Compound & Space group & Case & Method & Remark & Result \\
\hline
MnTa3Mg4N8 & R-3m & neutral magnesium-on-tantalum antisite (MgTa), 32-atom cell & PBEsol+DMFT & - & largest lasting moment of a d shell in the paramagnet 4.565 μB; largest instantaneous moment of a d shell 4.612 μB \\
Fe4ScAs2 & P4_2/mnm & (100) facet, 3.5 Å film & PBEsol+DMFT & - & largest lasting moment of a d shell in the paramagnet 2.271 μB; largest instantaneous moment of a d shell 2.598 μB \\
ε-Al8Fe5 & - & substitutional scandium on the aluminum site (ScAl) (12-fold site), 1 in 16 & PBEsol+DMFT & - & largest lasting moment of a d shell in the paramagnet 1.456 μB; largest instantaneous moment of a d shell 2.121 μB \\
Ni2B & I4/mcm & - & PBEsol+DMFT & - & largest lasting moment of a d shell in the paramagnet 0.078 μB; largest instantaneous moment of a d shell 1.040 μB \\
VRb2F2Br4 & I4/mmm & - & PBEsol+DMFT & - & largest lasting moment of a d shell in the paramagnet 1.088 μB; largest instantaneous moment of a d shell 1.628 μB \\
Ba2RuFeO6 & Fm-3m & Ir substituting for Fe, 1 in 4 & PBEsol+DMFT & not the ground state & largest lasting moment of a d shell in the paramagnet 4.579 μB; largest instantaneous moment of a d shell 4.621 μB \\
Ga2Ni2YMg & P-3m1 & - & PBEsol+DMFT & - & largest lasting moment of a d shell in the paramagnet 0.039 μB; largest instantaneous moment of a d shell 0.969 μB; mass enhancement of the quasiparticles 1.151 \\
Al3Ga2NiSc3 & P31m & - & PBEsol+DMFT & - & largest lasting moment of a d shell in the paramagnet 0.014 μB; largest instantaneous moment of a d shell 0.990 μB \\